DFT results

LaCp3 adsorbed on hydroxylated α-Al2O3(0001), with 15.3 bridging OH per nm², adsorbed as the whole molecule, 0.73 per square nanometre by r²SCAN+rVV10 => total Bader charge summed over the adsorbate atoms, net of nuclear charge 0.01 e, adsorption-induced change in vacuum level, ΔE_vac 0.68 eV
W(NtBu)2(NMe2)2 adsorbed on α-cristobalite SiO2(101) with 4.9 Si-CH3 per nm², adsorbed as the whole molecule, 0.61 per square nanometre by r²SCAN+rVV10 => total Bader charge summed over the adsorbate atoms, net of nuclear charge 0.01 e, adsorption-induced change in vacuum level, ΔE_vac -0.02 eV
MoOCp adsorbed on Mo(111) by rev-vdW-DF2 => q_Bader(ads) -1.28 e, Δφ on adsorption at 1.2 nm² per adsorbate -0.15 eV, maximum harmonic vibrational wavenumber of the adsorbate 3101 cm-1
AlMe3 adsorbed on bare β-Ga2O3(010), adsorbed as the whole molecule, 0.73 per square nanometre by r²SCAN+rVV10 (remark: partly dissociated, with a bond stretched by over 18%; the surface is metastable, as it has a lower form; at best metastable, as a reacted form is lower in r2SCAN+rVV10) => total Bader charge summed over the adsorbate atoms, net of nuclear charge 0.41 e, adsorption-induced change in vacuum level, ΔE_vac -0.26 eV
NCCN* on Ru(0001) by rev-vdW-DF2 => q_Bader(ads) -1.01 e, Δφ on adsorption at 1.02 nm² per adsorbate 0.76 eV, maximum harmonic vibrational wavenumber of the adsorbate 2190 cm-1
HNEt2 adsorbed on bare W(110), coverage 0.88 per nm², intact by r²SCAN+rVV10 => total Bader charge summed over the adsorbate atoms, net of nuclear charge 0.01 e, ΔWF on adsorption -1.19 eV
RuCp2 adsorbed on a free monolayer of WSe2, adsorbed as the whole molecule, 0.66 per square nanometre by r²SCAN+rVV10 => total Bader charge summed over the adsorbate atoms, net of nuclear charge -0.02 e, adsorption-induced change in vacuum level, ΔE_vac -0.10 eV
SiHCl* on Co(0001) by rev-vdW-DF2 (remark: some starts fell apart, so it may be short-lived) => q_Bader(ads) 0.08 e, Δφ on adsorption at 0.85 nm² per adsorbate -0.10 eV, maximum harmonic vibrational wavenumber of the adsorbate 2104 cm-1